Crystal, Symmetry, Case, Method, Surface energy [J/m²]
RuAl₂(100) surface, "I4/mmm, #139", 9.5 Å film, MACE-MPA-0+D3(BJ) (machine-learned potential), 2.8